r2SCAN meta-GGA run on Zr3Sc2Zn (P4/mmm, tetragonal) finished: softest optical mode frequency at q = 0 (negative if unstable) = 70.34 cm^-1
PET-MAD-S 1.6 (machine-learned potential) run on TiAlTa2C4 (P2/m, monoclinic) finished: softest optical mode frequency at q = 0 (negative if unstable) = 106.8 cm^-1
DFT (PBEsol) run on α-Sr2VO4 (I4/mmm, tetragonal), +3% biaxial strain in the (001) plane finished: softest optical mode frequency at q = 0 (negative if unstable) = 111.4 cm^-1
vdW-DF3-opt2 run on Y2ScAlN4 (Pmmm) finished: softest optical mode frequency at q = 0 (negative if unstable) = -289.1 cm^-1
DFT (PBEsol) run on In3P2Sb (P-4m2, tetragonal) finished: softest optical mode frequency at q = 0 (negative if unstable) = 29.10 cm^-1
r2SCAN meta-GGA run on MgSc2CAs (P4/mmm), on the lattice of MgSc2CSb finished: softest optical mode frequency at q = 0 (negative if unstable) = 76.46 cm^-1
HSE06+D3 run on Sn3ZnO4 (Amm2, orthorhombic), -3% biaxial strain in the (001) plane, other dimensions held finished: softest optical mode frequency at q = 0 (negative if unstable) = 80.85 cm^-1
r2SCAN+D3(BJ) run on AlCl2I (C2/m) finished: softest optical mode frequency at q = 0 (negative if unstable) = 35.30 cm^-1
r2SCAN meta-GGA run on Li2InGaTe4 (I-4), at 8 GPa finished: softest optical mode frequency at q = 0 (negative if unstable) = 25.82 cm^-1, mean high-frequency relative permittivity = 7.027, mean long-wavelength refractive index = 2.651, optical anisotropy Δn (n_e − n_o) = 0.034
PET-OMat-S (machine-learned potential) run on TaNbP2 (Pmm2, orthorhombic), +0.75% biaxial strain in the (010) plane finished: softest optical mode frequency at q = 0 (negative if unstable) = 78.83 cm^-1
PET-OMAD-S (machine-learned potential) run on ZrInZn2 (P4/mmm) finished: softest optical mode frequency at q = 0 (negative if unstable) = 92.88 cm^-1
Stillinger-Weber (force field) run on CdHg2Zn2Se5 (R3m, rhombohedral) finished: softest optical mode frequency at q = 0 (negative if unstable) = 30.65 cm^-1
DFT (PBEsol) run on ZrNbF6 (Fm-3m, cubic), on the lattice of TiNbF6 finished: softest optical mode frequency at q = 0 (negative if unstable) = -84.58 cm^-1
rVV10 run on Mo2WSe6 (Cm, monoclinic), at 0.5 GPa finished: softest optical mode frequency at q = 0 (negative if unstable) = 106.9 cm^-1
r2SCAN meta-GGA run on CsPbGaCl6 (P312, trigonal) finished: softest optical mode frequency at q = 0 (negative if unstable) = -35.25 cm^-1, mean high-frequency relative permittivity = 2.752, mean long-wavelength refractive index = 1.659, optical anisotropy Δn (n_e − n_o) = -0.163
MACE-MPA-0 (machine-learned potential) run on Zn4SbPN6 (Cm) finished: softest optical mode frequency at q = 0 (negative if unstable) = 109.2 cm^-1